First-principles data

Q: What does r2SCAN on HSE06 geometries give for Pd on Al's site in wurtzite AlN (P63mc) (charge +2, spin 1/2, about Cs symmetry, nucleus: Al with 4 N at 1.87 to 1.96 Å, 3.21 Å from the atom with the most spin, mean of 2 alike) (remark: the isotropic part lacks core polarization)?
A: The isotropic hyperfine parameter a for ²⁷Al is 4.68 MHz and the b(²⁷Al) = (A_∥ − A_iso)/2 is 0.73 MHz.